formula	space group	case	theory	remark	result
Nb1 Sb4 V1	Cm, #8	-	r2SCAN+SOC	-	electronic density of states near the Fermi level (within about 0.4 eV) 0.308 states/eV per atom
Cs1 F1 H2 Na2	Immm, #71	(010) surface, slab thickness = 9.2 Å	HISS+SOC	-	computed E_gap 4.28 eV
Ag8In	I4/mmm	(100) surface, 4.3 Å film	DFT (PBEsol)	-	surface energy σ 1.15 J/m2
NaMnCl3	R-3	Al substituting for Mn, 1 in 6	vdW-DF	doubtful: it includes the strain energy of another functional's geometry	ΔE_sub 1.02 eV
Ag1 Au1 Sc1	-	thin film exposing the (100) face, ~9 Å thick	DFT (PBEsol)	-	electronic density of states near the Fermi level (within about 0.2 eV) 0.597 states/eV per atom
ferrous pyrophosphate (Fe2P2O7)	P21/c, #14	(010) surface, slab thickness = 9.8 Å	CHGNet 0.3.0 (machine-learned potential)	-	surface energy σ 0.30 J/m2
As1 Cd1 Ga1 S1	R3m, #160	(11-20) surface, slab thickness = 8.1 Å	DFT (PBEsol)	-	valence band maximum below the vacuum level 5.51 eV
Ge4 Ni1 Pt5	Amm2, #38	(010) surface, slab thickness = 5.2 Å	r2SCAN meta-GGA	-	surface energy σ 1.26 J/m2
Ag2 Co3 Cu3	Cm, #8	Co_Ag[0] (site 2 of 2), 24-atom supercell	HSE06 hybrid DFT	doubtful: the cells may be in different spin or electronic states, so their differences needn't come from the stated change	spin polarization ratio near the Fermi energy -17.76 %; cell spin magnetic moment 20.23 Bohr magnetons; largest local magnetic moment (spin contribution) 2.291 Bohr magnetons
C3 Sc2 W2	C2/m, #12	(001) surface, slab thickness = 5.2 Å	HSE06 hybrid DFT	-	computed E_gap 0.00 eV
Bi1 Cs1 Ga1 H1	P3m1, #156	(11-20) surface, slab thickness = 13.6 Å	DFT-LDA	-	EA 2.82 eV
D0c Pt3Al	-	Au_Pt (site 1 of 2), 1 out of 24	r2SCAN meta-GGA	-	ΔE_sub 0.61 eV
La2 Mg1	Cmcm, #63	(001) surface, slab thickness = 5.7 Å	PBEsol+D3(BJ)	doubtful: the cells may differ in a second way, such as a distortion that only some of them made, so their differences needn't come from the stated change	work function Φ 3.24 eV
C21 Hf2 Mo9 W10	P31m, #157	near configuration	r2SCAN meta-GGA	-	electronic density of states near the Fermi level (within about 0.4 eV) 0.289 states/eV per atom
CaZnIn	P31m	neutral Zn vacancy, 27-atom cell	r2SCAN meta-GGA	-	electronic density of states near the Fermi level (within about 0.4 eV) 0.494 states/eV per atom
Ga7 In1 Sb8	Cm, #8	Bi_Sb (site 8 of 8), 1 out of 24	HSE06 hybrid DFT	-	computed largest gap near E_F 0.350 eV; computed gap between the highest occupied and lowest unoccupied levels 0.350 eV
C4 Ti1 V1 Zr2	R3m, #160	Cr_V, 1 out of 4	HSE06 hybrid DFT	-	electronic density of states near the Fermi level (within about 0.4 eV) 0.163 states/eV per atom; spin polarization ratio near the Fermi energy -15.10 %; cell spin magnetic moment 2.535 Bohr magnetons; largest local magnetic moment (spin contribution) 2.477 Bohr magnetons
wurtzite-derived Mg2PN3	-	Nb_Mg, 1 out of 12	HSE06 hybrid DFT	-	cell length a 9.818 Å; lattice parameter b 5.649 Å; lattice constant c 4.707 Å; average bond length at the dopant site (4 nearest neighbors) 2.225 Å; relative variation of the volume per atom 1.230 %
Ag1 Au3 Ba2 Ga4	C222, #21	La_Ba, 1 out of 6	PET-OMat-S (machine-learned potential)	-	ΔE_sub -0.38 eV
Sr3Mn2O7	I4/mmm	Fe substituting for Mn, 1 in 8	HSE06 hybrid DFT	not the ground state	computed gap between the highest occupied and lowest unoccupied levels 0.000 eV; cell spin magnetic moment 25 Bohr magnetons; largest local magnetic moment (spin contribution) 3.520 Bohr magnetons
Cd1 Ge1 K2 O4	I-4, #82	-	DFT (PBEsol)	-	G_H 15.06 GPa; Hill Young's modulus E_H 41.08 GPa; elastic constant C11 113.2 GPa; elastic constant C12 33.38 GPa; elastic constant C13 46.77 GPa
GeSi4	I41/a	Sb substituting for Ge, 1 in 8	HSE06 hybrid DFT	-	computed gap between the highest occupied and lowest unoccupied levels 0.000 eV
Fe2 Sc1 V1	P4/mmm, #123	(110) surface, slab thickness = 10.3 Å	WC	-	electronic density of states near the Fermi level (within about 0.2 eV) 0.926 states/eV per atom
Co1 Pd3 Si4	Pm, #6	Ni_Co, 1 out of 4	r2SCAN meta-GGA	-	cell length a 5.476 Å; lattice parameter b 3.384 Å; lattice constant c 6.018 Å; average bond length at the dopant site (6 nearest neighbors) 2.394 Å; relative variation of the volume per atom 0.319 %
Mg3Y4Ga	P4/mmm	-	DFT (PBEsol)	-	electronic density of states near the Fermi level (within about 0.4 eV) 0.907 states/eV per atom
F5 Mn1 Rb2	P4/mmm, #123	Mg_Mn, 1 out of 4	HSE06 hybrid DFT	doubtful	computed largest gap near E_F 2.335 eV
Hf1 Se6 Sn2	-	Sc_Hf in a sheet, 1 out of 4	r2SCAN meta-GGA	-	work function Φ 6.49 eV
Be3 Hg1 S3 Te1	R3m, #160	-	HSE06 hybrid DFT	-	directionally averaged hole effective mass (harmonic mean) 0.346 m_e; G_H 37.54 GPa; Hill Young's modulus E_H 96.19 GPa; E_mix (ref. Be3HgTe4 and Be3HgS4, both P-43m) 64.02 meV per atom; Poisson's ratio ν_H in the Hill approximation 0.281; polycrystalline P-wave velocity 4.983 km/s
Rb2Sb2SSe3	P1	As substituting for Se (site 1 of 3), 1 in 12	DFT (PBEsol)	-	cell spin magnetic moment 1 Bohr magnetons; largest local magnetic moment (spin contribution) 0.263 Bohr magnetons
Al4SnSiSe2	I-4	-	HSE06 hybrid DFT	-	computed E_gap 1.51 eV
As2 Cr1 Mo1	Pmc21, #26	(010) surface, slab thickness = 6.2 Å	DFT-LDA	-	computed E_gap 0.00 eV
Cl10 K4 O1 Re2	Fmmm, #69	W_Re, 1 out of 4	r2SCAN meta-GGA	not the ground state; doubtful: the cells may be in different spin or electronic states, so their differences needn't come from the stated change	ΔE_sub -1.48 eV